First-principles data

## orthorhombic strontium peroxide (100) (#71), film 18.9 angstroms in thickness
optB88-vdW results
remark: doubtful: it includes the strain energy of another functional's geometry
surface energy σ: 1.01 J/m^2